Computed values

When Li3Au5 [Cmmm, orthorhombic] is calculated with r²SCAN, the reflectance (λ = 450 nm) is 58 %, the reflectance (λ = 550 nm) is 69 %, the reflectance (λ = 633 nm) is 79 % and the reflectance (λ = 650 nm) is 80 %.

When Co2IrGa3 [P4/mmm, tetragonal] is calculated with r²SCAN, the reflectance (λ = 450 nm) is 43 %, the reflectance (λ = 550 nm) is 47 %, the reflectance (λ = 633 nm) is 50 % and the reflectance (λ = 650 nm) is 50 %.

We ran r²SCAN on Ta4Nb3W [Pmna, orthorhombic] and found that its reflectance (λ = 450 nm) is 50 %, its reflectance (λ = 550 nm) is 48 %, its reflectance (λ = 633 nm) is 49 % and its reflectance (λ = 650 nm) is 50 %.

When CrGa4 [Im-3m, cubic] is calculated with r²SCAN, the reflectance (λ = 450 nm) is 48 %, the reflectance (λ = 550 nm) is 53 %, the reflectance (λ = 633 nm) is 47 % and the reflectance (λ = 650 nm) is 47 %.

When ZrZnGe [Pnma] is calculated with r²SCAN, the reflectance (λ = 450 nm) is 48 %, the reflectance (λ = 550 nm) is 50 %, the reflectance (λ = 633 nm) is 54 % and the reflectance (λ = 650 nm) is 54 %.

When Ti5Ni3 [I4/mcm, tetragonal] is calculated with r²SCAN, the reflectance (λ = 450 nm) is 54 %, the reflectance (λ = 550 nm) is 55 %, the reflectance (λ = 633 nm) is 54 % and the reflectance (λ = 650 nm) is 55 %.

When La2TaRh3Ge4 [P-4m2, tetragonal] is calculated with r²SCAN, the reflectance (λ = 450 nm) is 46 %, the reflectance (λ = 550 nm) is 48 %, the reflectance (λ = 633 nm) is 50 % and the reflectance (λ = 650 nm) is 51 %.

We ran r²SCAN on MgPd2As [Pnma, orthorhombic] and found that its reflectance (λ = 450 nm) is 46 %, its reflectance (λ = 550 nm) is 44 %, its reflectance (λ = 633 nm) is 44 % and its reflectance (λ = 650 nm) is 44 %.

When LaSn2Sb2 [Cmcm] is calculated with r2SCAN+rVV10, the reflectance (λ = 450 nm) is 62 %, the reflectance (λ = 550 nm) is 63 %, the reflectance (λ = 633 nm) is 63 % and the reflectance (λ = 650 nm) is 63 %.

When Y2Zn3Ge [Pmm2, orthorhombic] is calculated with r²SCAN, the reflectance (λ = 450 nm) is 32 %, the reflectance (λ = 550 nm) is 41 %, the reflectance (λ = 633 nm) is 50 % and the reflectance (λ = 650 nm) is 50 %.

We ran r²SCAN on In3SeS3 [I-43m, cubic] and found that its reflectance (λ = 450 nm) is 31 %, its reflectance (λ = 550 nm) is 24 %, its reflectance (λ = 633 nm) is 19 % and its reflectance (λ = 650 nm) is 18 %.

We ran r²SCAN on Zr2Ni2Bi [P4/mbm, tetragonal] and found that its reflectance (λ = 450 nm) is 56 %, its reflectance (λ = 550 nm) is 54 %, its reflectance (λ = 633 nm) is 54 % and its reflectance (λ = 650 nm) is 55 %.

We ran r²SCAN on Sr2Au3P [Fmmm, orthorhombic] and found that its reflectance (λ = 450 nm) is 46 %, its reflectance (λ = 550 nm) is 51 %, its reflectance (λ = 633 nm) is 54 % and its reflectance (λ = 650 nm) is 54 %.

We ran r²SCAN on La3Cu4Ge2 [C2/m] and found that its reflectance (λ = 450 nm) is 41 %, its reflectance (λ = 550 nm) is 45 %, its reflectance (λ = 633 nm) is 52 % and its reflectance (λ = 650 nm) is 53 %.

We ran r²SCAN on L21 Au2MnAl and found that its reflectance (λ = 450 nm) is 51 %, its reflectance (λ = 550 nm) is 52 %, its reflectance (λ = 633 nm) is 60 % and its reflectance (λ = 650 nm) is 64 %.

We ran r²SCAN on LaRuZn4 [Pmma, orthorhombic] and found that its reflectance (λ = 450 nm) is 48 %, its reflectance (λ = 550 nm) is 47 %, its reflectance (λ = 633 nm) is 53 % and its reflectance (λ = 650 nm) is 55 %.

We ran r²SCAN on Sc5Pd6Ga [Immm, orthorhombic] and found that its reflectance (λ = 450 nm) is 29 %, its reflectance (λ = 550 nm) is 38 %, its reflectance (λ = 633 nm) is 53 % and its reflectance (λ = 650 nm) is 56 %.

We ran r²SCAN on Mg3In [P63/mmc] and found that its reflectance (λ = 450 nm) is 85 %, its reflectance (λ = 550 nm) is 83 %, its reflectance (λ = 633 nm) is 82 % and its reflectance (λ = 650 nm) is 82 %.

We ran r²SCAN on ScMgPd [P-62m, hexagonal] and found that its reflectance (λ = 450 nm) is 46 %, its reflectance (λ = 550 nm) is 57 %, its reflectance (λ = 633 nm) is 66 % and its reflectance (λ = 650 nm) is 68 %.

When Ca3Ag2Au2 [Cmmm] is calculated with r²SCAN, the reflectance (λ = 450 nm) is 57 %, the reflectance (λ = 550 nm) is 58 %, the reflectance (λ = 633 nm) is 61 % and the reflectance (λ = 650 nm) is 63 %.

We ran r²SCAN on RuPtGaAl [F-43m, cubic] and found that its reflectance (λ = 450 nm) is 46 %, its reflectance (λ = 550 nm) is 43 %, its reflectance (λ = 633 nm) is 47 % and its reflectance (λ = 650 nm) is 47 %.

We ran r²SCAN on Fe5IrSi2 [P-4m2, tetragonal] and found that its reflectance (λ = 450 nm) is 54 %, its reflectance (λ = 550 nm) is 58 %, its reflectance (λ = 633 nm) is 57 % and its reflectance (λ = 650 nm) is 57 %.

When Pt7Ag4 [C2/m, monoclinic] is calculated with r²SCAN, the reflectance (λ = 450 nm) is 63 %, the reflectance (λ = 550 nm) is 70 %, the reflectance (λ = 633 nm) is 74 % and the reflectance (λ = 650 nm) is 74 %.

When MgZr3Cu4 [I4/mmm, tetragonal] is calculated with r²SCAN, the reflectance (λ = 450 nm) is 44 %, the reflectance (λ = 550 nm) is 46 %, the reflectance (λ = 633 nm) is 45 % and the reflectance (λ = 650 nm) is 47 %.